## (110)-oriented tetragonal Au3TiZn2 surface in #123, slab thickness = 4.3 Å
PBEsol+SOC results
net magnetic moment μ: 0.22 μB per atom

## orthorhombic Cd8STe7 in #38, neutral missing Cd atom (VCd) (site 1 of 4), 32-atom supercell, referenced to the pure elements
HSE06 results
remark: doubtful: it includes the strain energy of another functional's geometry
ΔEf: 3.58 eV

## tetragonal Al4Ca2PdPt3 in #115, Ir replacing Pt (IrPt) (4-fold site), 1/12 substitution
r2SCAN+SOC results
remark: doubtful: it includes the strain energy of another functional's geometry
substitution energy: 0.52 eV

## orthorhombic Au5Cr3 in #65
r2SCAN results
remark: not the ground state
electronic density of states near the Fermi level (within about 0.4 eV): 0.568 states/eV per atom
spin polarisation near the Fermi level: 43.45 %
largest local spin magnetic moment μ_spin: 4.005 μ_B

## trigonal Al2Ge2O8Sr in #147
HSE06 results
theoretical minimum direct energy gap: 5.861 eV

## orthorhombic AlLuO3 in #74
HSE06 results
theoretical largest gap near EF: 6.291 eV
theoretical electronic gap between occupied and empty levels: 6.291 eV

## (11-20)-oriented rhombohedral AsB5P2Sb2 surface in #160, slab thickness = 6.9 Å
MACE-MPA-0 (machine-learned potential) results
specific surface energy: 0.67 J m-2

## (100)-oriented monoclinic CdCl4K2 surface in #12, slab thickness = 22.9 Å
HSE06 results
specific surface energy: 0.20 J m-2

## V15W in Cmmm
r2SCAN+SOC results
electronic density of states near the Fermi level (within about 0.4 eV): 1.510 states/eV per atom

## tetragonal Cr2NPtW in #123, neutral C in an interstitial position (C_i), 40-atom supercell, referenced to the pure elements
r2SCAN results
remark: doubtful: it includes the strain energy of another functional's geometry
ΔEf: 2.35 eV

## A15 IrNb3, Lu replacing Nb (LuNb), 1/24 substitution
TM results
electronic density of states near the Fermi level (within about 0.4 eV): 0.717 states/eV per atom

## tetragonal CrO6Sc2 in #121
HSE06 results
optical transition energy (median): 7.331 eV